At the r²SCAN level, the point defect O<sub>i</sub> in Hf3 N4 Sc1 in Pm-3m, cubic shows an effective volume of one added oxygen atom of 12.0 Å3 and a ΔM<sub>tot</sub> of the cell on adding one O atom of 0.00 μ_B.

At the revTPSS level, the point defect O<sub>i</sub> in Mg3 Si2 in P4/mbm, tetragonal shows an effective volume of one added oxygen atom of 1.5 Å3 and a ΔM<sub>tot</sub> of the cell on adding one O atom of 0.00 μ_B.